| Compound | Symmetry | System | Theory | Result |
|---|---|---|---|---|
| rutile RuO$_{2}$ | - | Ge replacing Ru, 1 out of 8 | DFT-r2SCAN | substitution energy E$_{sub}$ -1.31 eV |
| HfMoZr6O16 | I222 | - | PBE0 | net spin moment 0.08 Bohr magnetons per atom |